DFT results

formula & symmetry & functional & bulk modulus [GPa] \\
\hline
CaMn2C2 & Fddd & PET-OMat-S (machine-learned potential) & 172 \\